According to HSEsol, tetragonal beryllium phosphide (I41/acd) has a net spin moment of 0.00 μB/atom.
At the GGA-PBEsol level, tetragonal TaPO2N2 (I41md) (compare: mixture) shows a V_0 (PBEsol) of 10.19 Å³ per atom and a PBEsol formation enthalpy ΔH_f at 0 K of -1.642 eV per atom.
At the the Bethe-Salpeter equation (on r2SCAN's bands) level, triclinic Na3LiRe4O16 (P-1) shows a BSE-calculated electron–hole binding energy of the lowest-lying spin-singlet exciton of 3.620 eV, an E(first bright exciton) − E(S_1) of 476 meV, an energy difference ΔE between the first non-dark singlet state and the lowest singlet state of 455 meV, a total oscillator strength per unit volume of the lowest-energy bright exciton of 0.11 per nm³, an oscillator strength f of the lowest-energy bright exciton, maximized over light polarization of 0.3 per nm³ and an exciton singlet–triplet splitting of 516.9 meV.
At the r2SCAN+rVV10 level, tetragonal CsLiCl2 (P4/nmm) shows a net spin moment of 0.00 μB/atom.